DFT results

r2SCAN gives the (100) surface of ZrCoPt2 [I4/mmm] (5.8 Å film) a net moment of 0.38 μB per atom.
r²SCAN+D3(BJ) gives a 2D sheet of vanadium ditelluride [R3m] (3 layers) a net moment of 0.33 μB per atom.
LDA predicts that CoNi₂Zn [R3̄m] has a net moment of 0.57 μB per atom.
HSE06 gives a (101) slab of CCo₄Ga₂Mn₂ (about 8 Å thick (on the ordered crystal's own axes), with Ni for the outermost Co) a net moment of 1.11 μB per atom.
MVS gives a CoNiPt₂(110) slab [P4/mmm] (3.8 Å film) a net moment of 1.01 μB per atom.
PBEsol predicts that an As₂CoU(100) slab [P4/nmm] (5.9 Å film) has a net moment of 0.38 μB per atom.
HSE06 gives Al₂GeMn [Cmcm] a net moment of 0.35 μB per atom.
rev-vdW-DF2 predicts that AgCo₂Ru [P3m1] has a net moment of 0.74 μB per atom.
SOGGA predicts that a (110) slab of Co₂SiTi (about 8 Å thick) (remark: doubtful) has a net moment of 0.04 μB per atom.
HLE17 gives the (100) surface of Hf2Co2Au [P4/mbm] (3.5 Å film) a net moment of 0.17 μB per atom.
PBEsol predicts that the (100) surface of BaYb2NiO5 [Immm] (3.7 Å film) (remark: 4f moments left out) has a net moment of 0.22 μB per atom.
r²SCAN+rVV10 predicts that CrCs₂F₆ [Fm3̄m] has a net moment of 0.22 μB per atom.
HSE03 gives a Co₆Ga₅Ge(010) slab [Cmmm] (6.0 Å film) (remark: doubtful) a net moment of 0.82 μB per atom.
r2SCAN predicts that the (100) surface of CoTeO3 [Pnma] (12.0 Å film) (remark: not the ground state) has a net moment of 0.60 μB per atom.
PBEsol predicts that a Fe₂GaMn(100) slab [Immm] (8.8 Å film) has a net moment of 1.69 μB per atom.
HSE06 gives a CrCuO₃SSr₂(100) slab [P4/nmm] (3.9 Å film) a net moment of 0.38 μB per atom.
PBEsol predicts that Cu₂NiO₅Si [C2/m] (remark: doubtful: a reported test of magnetic order or of stability may not show what is said of it) has a net moment of 0.23 μB per atom.
HSE06 gives a Co₄NiPd(010) slab [Amm2] (3.8 Å film) (remark: doubtful: the run may have ended in a false, metastable or unconverged electronic or spin state) a net moment of 1.56 μB per atom.
PBEsol predicts that iron monoboride [Pnma] has a net moment of 0.56 μB per atom. In experiments on it, the saturation moment per atom is 0.56 μB (extrapolated to 0 K).
r²SCAN+rVV10 predicts that a Co₄RuZr₅(110) slab [P4/mmm] (6.7 Å film) has a net moment of 0.20 μB per atom.
PBEsol predicts that an AuFe₂Rh(100) slab [I4/mmm] (5.7 Å film) has a net moment of 1.75 μB per atom.
r2SCAN gives AuCoInNi₅ [Immm] a net moment of 0.58 μB per atom.
BEEF-vdW gives FeMoNiPt [I4̄m2] a net moment of 0.50 μB per atom.
r²SCAN+rVV10 predicts that a Fe₅GaTi₄(110) slab [P4/mmm] (8.2 Å film) (remark: doubtful) has a net moment of 0.54 μB per atom.